Calculated properties

r2SCAN predicts that C on O's site next to interstitial F in α-quartz SiO2 [P3221] (charge +1) has a Bader charge of Si (one atom 3.3 Å from the defect's centre) of 3.23 e, a Bader charge of O (one atom 3.4 Å from the defect's centre) of -1.61 e and a Bader charge of Si (one atom 3.6 Å from the defect's centre) of 3.23 e. r2SCAN on r2SCAN+rVV10 geometries gives a surface Si atom (bonded to 3 N, and to O of the adsorbate; 0.2 Å below the adsorbate-free surface's top heavy atom) beside intact adsorbed acetic acid on clean β-Si3N4(0001) surface (0.67 nm⁻² coverage) (remark: the surface is metastable, as it has a lower form; at best metastable, as a reacted form is lower) a Bader charge of Si (ground state) of 3.10 e and a Bader charge of Si (with the core hole, counting its charge) of 3.10 e. r2SCAN on r2SCAN+rVV10 geometries predicts that a surface Si atom (bonded to Cl and 2 Si, and to O of the adsorbate; 1.9 Å below the adsorbate-free surface's top heavy atom) beside reacted HCOOH (inserted into a surface Si-Si bond) on Cl-terminated Si(100)-(2×1) (one Cl per dimer atom) (0.85 nm⁻² coverage) (remark: other products may be lower) has a Bader charge of Si (ground state) of 1.44 e and a Bader charge of Si (with the core hole, counting its charge) of 0.63 e. r2SCAN gives Cl on C's site next to interstitial O in 4H-SiC [P63mc] (4H polytype, charge +1, on the C site with 4 Si at 1.89 Å) a Bader charge of Si (mean over 2 atoms 1.9 Å from the defect's centre) of 2.82 e, a Bader charge of Si (one atom 2.6 Å from the defect's centre) of 2.75 e, a Bader charge of Si (one atom 2.7 Å from the defect's centre) of 2.75 e, a Bader charge of Si (one atom 2.9 Å from the defect's centre) of 2.71 e, a Bader charge of C (mean over 5 atoms 3.0 Å from the defect's centre) of -2.72 e and a Bader charge of C (mean over 2 atoms 3.1 Å from the defect's centre) of -2.71 e. r2SCAN on r2SCAN+rVV10 geometries gives a surface Si atom (bonded to 3 Co and 2 Si, and to Cl and Mo of the adsorbate; 0.1 Å above the adsorbate-free surface's top heavy atom) beside reacted MoCl5 (split into Cl3Mo (on Co and Si), Cl (on Co and Si) and Cl (on Si)) on bare CoSi2(111), ending in a Si-Co-Si trilayer (coverage 0.91 per nm²) (remark: other products may be lower) a Bader charge of Si (ground state) of 0.82 e and a Bader charge of Si (with the core hole, counting its charge) of -0.04 e.